Calculated properties

- c-silicon, Scᵢ center, charge +2, spin 1/2, about C3v symmetry, nucleus: Si with 4 Si at 2.35 to 2.36 Å, 4.55 Å from the atom with the most spin, mean of 3 alike: HSE (remark: rough, as it's sensitive to the k-mesh; the isotropic part lacks core polarization) isotropic ²⁹Si hyperfine coupling a -9.91 MHz, axial ²⁹Si hyperfine coupling b (A∥ = a + 2b) -0.34 MHz
- decomposition of adsorbed CH₂CO to adsorbed CH₂ and adsorbed CO on the Mo(321) surface: RPBE//rev-vdW-DF2 (remark: not checked against measurements) reaction energy (each species adsorbed separately) -0.14 eV
- amorphous Al₂O₃ with 7.2 OH/nm², reaction O-H* + Hf(MeCp)2Me2 → O-Hf(MeCp)2Me* + CH4 (Hf(MeCp)2Me2 = dimethylbis(methylcyclopentadienyl)hafnium), 2.22 nm² periodic slab, gas held at 10 Pa: transition-state theory on ωB97M-V//r2SCAN+rVV10 (remark: r2SCAN+rVV10 missed its lab check on sticking probabilities; includes a surface proton's move; one patch of a glass that a learned potential made; the slab has a lower form) Arrhenius activation energy of the reaction from the adsorbed state (250 °C) 0.35 eV, log10 of the rate constant of the reaction from the adsorbed state in s⁻¹ (250 °C) 7.7
- polar Pca2_1 Hf₀.₅Zr₀.₅O₂(001) slab between the (110) faces of two tungsten electrodes shorted together, 8 cation planes thick, ordered alloy, bcc W strained to fit the film, abrupt single-domain model, polarization counted from cubic fluorite, with Y in place of all the outermost cations and 1/2 O removed for each outermost cation at its top interface, polarized away from the top interface, planes counted from the interface that the polarization points away from: r2SCAN+rVV10 (remark: not checked against measurements) mean cation Bader charge in cation plane 1 2.11 e, mean cation Bader charge in cation plane 2 2.65 e, mean cation Bader charge in cation plane 3 2.67 e, mean cation Bader charge in cation plane 4 2.67 e, mean cation Bader charge in cation plane 5 2.67 e, mean cation Bader charge in cation plane 6 2.67 e